{"compound": "tetragonal IrNb", "space_group": "P4/mmm, No. 123", "method": "optB86b-vdW", "θ_D from elastic constants [K]": 366.5}